HSE06+D3(BJ) gives a nanosheet of Bi2Sc2Sb2Te9 (space group Cm, #8) (2 layers) an electron affinity of 4.05 eV.

MS0 gives a Pt-on-Sn substitution in D019 SnTi3 (space group P63/mmc, #194) (5.56% Pt) (remark: doubtful: the average over energy may be far from the value at the Fermi level itself, and can even change the other way) a density of states within about 0.4 eV of the Fermi level of 1.085 states/eV per atom.

BEEF-vdW predicts that Zn2Pt2Ti(0 0 1) (space group C2/m, #12) (4.4 Å film) has a work function of 4.64 eV.

r2SCAN predicts that the (010) surface of ZrInSb2 (space group Amm2) (5.9 Å film) has a mean distance to the nearest neighbour of 2.896 Å, a distance between the film's outermost nuclei of 4.648 Å and a shortest distance between two atoms of 2.820 Å.

PET-OMat-S (machine-learned potential) predicts that Zn5Ir2La5(1 0 0) (space group C2/m, #12) (5.7 Å film) has a surface energy of 0.80 J/m2.

SCAN+rVV10 predicts that a neutral vacant Fe site in Fe2Y3B2N3 (space group I4/mmm, #139) (50-atom cell, from the pure elements) (remark: doubtful: it includes the strain energy of another functional's geometry) has a defect formation energy of 2.61 eV.

HSE06 gives ZnSc6Te2(10-10) (space group P-62m, #189) (13.3 Å film) a density of states within about 0.2 eV of the Fermi level of 0.689 states/eV per atom.

LDA gives Cu5Ni(0 1 0) (space group Amm2, #38) (7.5 Å film) (remark: doubtful: it includes the strain energy of another functional's geometry) a surface energy of 2.19 J/m2.

r2SCAN+rVV10 predicts that BiSrAs (space group Cmcm, #63) (remark: doubtful) has a density of states within about 0.4 eV of the Fermi level of 0.329 states/eV per atom.

EAM (force field) predicts that Co3TaTi2(0 0 1) (space group Imma, #74) (5.9 Å film) has a surface energy of 2.11 J/m2.

r2SCAN+SOC gives PdSnSe2 (space group R-3m) an energy of formation of -0.31 eV/atom.

PBEsol gives a neutral vacant Y site in AgYCa2 (space group P4mm, #99) (32-atom cell, from the pure elements) a defect formation energy of 1.22 eV.